Calculated properties

Task: estimate the DFT-PBEsol result for InTiAs2 (P3m1).
Answer: electronic density of states near the Fermi level (within about 0.2 eV) 0.715 states/eV per atom, spin polarization near E_F 45.10 % and largest atomic spin magnetic moment 0.651 μB

Task: estimate the DFT (LDA) result for a 2D slab of Ti5AlI2 (I4/mmm) (2 layers).
Answer: electronic density of states near the Fermi level (within about 0.2 eV) 1.017 states/eV per atom

Task: estimate the rev-vdW-DF2 result for a 2D slab of CdNiTiTe4 (R3m) (1 layer).
Answer: electronic density of states near the Fermi level (within about 0.2 eV) 0.800 states/eV per atom

Task: estimate the DFT-PBE result for a TaNb2C3(001) slab (Immm) (14.3 Å film).
Answer: electronic density of states near the Fermi level (within about 0.2 eV) 0.402 states/eV per atom